At the r2SCAN+rVV10 level, a wurtzite-structured Ga0.67Sc0.33N(0001) thin film with zirconium-terminated ZrB2(0001) top and bottom electrodes shorted together (8 cation planes thick, ordered alloy with zigzag chains of the rarer cation, AlB2-type ZrB2 strained to fit the film, single domain, at the interface that the polarization points toward) (remark: not checked against measurements; an interface reacted; the film reconstructed here) shows an areal density of contacts between scandium in the film and zirconium in the electrode of 10.6 per nm², a minimum Sc(film)–Zr(electrode) interatomic distance d_min of 3.04 Å and an average length of interfacial contacts between Sc atoms of the film and Zr atoms of the electrode of 3.13 Å.

At the r2SCAN+rVV10 level, a 5-layer stack of H-MoTe2 in AbA BcB AbA CaC AbA stacking (site letters run upward through the stack, cations lowercase and anions uppercase) shows a vertical distance between the adjacent surface atomic planes of layers 1 and 2, counted from the bottom of 3.568 Å, a vertical distance between the adjacent surface atomic planes of layers 2 and 3, counted from the bottom of 3.560 Å, a vertical distance between the adjacent surface atomic planes of layers 3 and 4, counted from the bottom of 3.560 Å and a vertical distance between the adjacent surface atomic planes of layers 4 and 5, counted from the bottom of 3.570 Å.

According to r2SCAN, a Zn atom (bonded to 4 O; 3.22 Å from the defect) at an O vacancy holding two H (charge +2; as one H on metal and a hydroxyl; the missing O was bonded to 2 Ga and 1 Zn; nearest metals Ga at 1.9 Å, Ga at 2.2 Å, Zn at 2.6 Å, Ga at 3.0 Å and Ga at 3.6 Å) in amorphous 1:4:1 indium-gallium-zinc oxide (remark: not checked against measurements; a learned potential made the glass; without the cell's charged background, about 0.2 eV higher per unit of positive charge; with the core hole its sign may differ) has an initial-state Zn 1s core-level shift (CLS) from the mean Zn binding energy in the defect-free film of 0.22 eV and an initial-state chemical shift of the Zn 1s XPS binding energy from the same atom's defect-free value of 0.23 eV.

At the optB88-vdW//rev-vdW-DF2 level, AlHCl2(ads) → AlHCl(ads) + Cl(ads) on Al-terminated NiAl(100) (remark: this method puts whole depositions too far uphill) shows an energy change of the surface reaction, each species adsorbed on its own of -0.21 eV.

At the G0W0@ωB97X-D3(BJ)//ωB97X-D3(BJ) level, gaseous W(CO)4(CNMe) (name: tetracarbonyl(methyl isocyanide)tungsten) (remark: not checked against measurements) shows an E_B of occupied level 19 (numbered from the HOMO, degenerate levels grouped) of 32.9 eV and an E_B of occupied level 20 (numbered from the HOMO, degenerate levels grouped) of 33.8 eV.

According to PBE0-D3(BJ) on r2SCAN+rVV10 geometries, the reaction Si-Si + CH3OH → Si-OCH3 + H-Si of one molecule with one Si-Si bond in hydrogenated amorphous silicon carbide (a-SiC:H, 42 at.% H, Si40C44H60 cell) (3-bond average, typical sites) (remark: barely checked against measurements; the glass is a bond-switching model; probably about 0.2 eV too low, to judge by coupled cluster on molecules; many such bonds gave no path) has a transition state energy E_TS (referenced to the free gas and pristine glass) of 2.74 eV and an activation barrier ΔE‡ referenced to the molecule's most stable precursor state at the bond of 1.74 eV.

According to LAK on r2SCAN geometries, an O atom (bonded to 2 In and 2 Zn; 3.75 Å from the defect) at interstitial H (charge +1; as a hydroxyl; nearest metals Zn at 2.4 Å, Zn at 2.5 Å, Zn at 2.5 Å, Zn at 2.6 Å and In at 2.7 Å) in amorphous In-Zn-O with In:Zn = 1:5 (remark: such values missed their lab check; a learned potential made the glass) has an oxygen-17 quadrupolar coupling C_Q of -2.47 MHz.

According to r2SCAN+rVV10//rev-vdW-DF2, the reaction dmap* → CH3CHCH2N(CH3)CH3* + O* on Al-terminated Ni2Al3(10-11) (dmap: 1-dimethylamino-2-propoxide) (remark: the same calculation in rev-vdW-DF2 missed its lab check) has an E_TS − E_IS, with the adsorbed reactant as initial state of 1.27 eV.

According to r2SCAN on HSE06 geometries, a nearest-neighbor P_Si–Ti_Hf pair in hafnon (hafnium silicate) (charge 0, spin 1/2, about C2v symmetry, nucleus: O with 1 Si at 1.62 Å, 1 Hf at 2.10 Å and 1 Ti at 2.14 Å, 2.14 Å from the atom with the most spin, mean of 2 alike) (remark: in a test radical the isotropic part was over 25% off the all-electron value) has a ¹⁷O Fermi contact term of 0.81 MHz and a ¹⁷O anisotropic HFCC A_aniso (A∥ = A_iso + 2A_aniso) of -1.66 MHz.

According to binary-encounter-Bethe (BEB) theory on G0W0 levels//ωB97X-D3(BJ), gaseous BeS (name: beryllium monosulfide) (remark: not checked against measurements) has an electron energy at the peak of the ionisation cross section of 50 eV.

At the PBEsol level, volume diffusion of Pb in fcc Rh (remark: the same calculation in r2SCAN missed its lab check) shows an E_m of the substitutional Pb–Rh vacancy pair of 2.08 eV.

At the HSE06-D3(BJ)//r2SCAN+rVV10 level, the etch reaction MnCl2(s) + HBr(g) → MnClBr(g) + HCl(g) of MnCl2 bulk (space group R-3m) (remark: only r2SCAN+rVV10 has a lab check's verdict) shows a net reaction energy per atom removed of 2.28 eV.

At the HSE06 on r2SCAN geometries level, an O atom (bonded to 3 In and 1 Zn; 3.88 Å from the defect) at an O vacancy holding two H (charge 0; as two H on metals; the missing O was bonded to 2 In and 1 Zn; nearest metals Zn at 1.9 Å, In at 2.2 Å, In at 2.4 Å, Zn at 3.2 Å and In at 3.4 Å) in amorphous In-Zn-O with In:Zn = 5:1 (remark: such values missed their lab check; a learned potential made the glass; the structure isn't a minimum in HSE06) shows an oxygen-17 quadrupolar coupling C_Q of 1.72 MHz.

At the optB86b-vdW on r2SCAN geometries level, Mo_Nb in tetragonal niobium trialuminide (space group #139) (remark: not checked against measurements) shows a defect formation energy of dissolved Mo, chemical potentials fixed by bulk Mo and bulk Nb of 0.45 eV.

According to LDA, anion-doped polar o-HfO2 with 3.12% of the anion sites occupied by N and 1.56% of the O sites vacant as charge compensation (Hf32O61N2 supercell in its lowest-energy orientation, clamped to the -2% biaxially strained (111) plane of the polar phase) (remark: not checked against measurements) has a shortest axis of the pseudocubic unit cell of 4.954 Å, a b_pc (a_pc ≤ b_pc ≤ c_pc) of 4.978 Å and a longest pseudocubic lattice parameter of 5.143 Å.

According to rev-vdW-DF2, CHC(O)CHC(CH)O adsorbed on the Ir (100) facet has a minimum adsorbate–surface C–Ir distance of 2.06 Å, a minimum adsorbate–surface O–Ir distance of 2.08 Å, a largest C-C bond length inside the adsorbate of 1.50 Å and a C–O bond distance in the adsorbate of 1.32 Å.